Simulation summary

Calculations on gaseous Sn(OEt)4 (name: tetraethoxotin) with ωB97X-D3(BJ) yield a r(Sn-O) (center to ligand) of 1.942 Å, a θ_min(O–Sn–O) of 106 ° and a largest O–Sn–O bond angle of 117 °.
With B3LYP-D4/C-PCM, we obtain for the third transition state in the aqueous cleavage of the Sn-O bond of Sn(OH)3-OZn(OH)(H2O)2 (a cluster model of an oxide of In, Ga, Zn or Sn, such as IGZO or ITO) by HF with H3O⁺ (3 further explicit waters, etchant at 1 mol/L, its parts already together, a path on which the metal first binds the new group; at this point: Sn-O breaks) a Sn–O(leaving group) distance of 2.877 Å.
Calculations on water-solvated Sn(OH)F2-OSn(OH)3 (before any attack on the bond shown by the dash) with B3LYP-D4/C-PCM yield a Sn–O(leaving group) distance of 1.950 Å.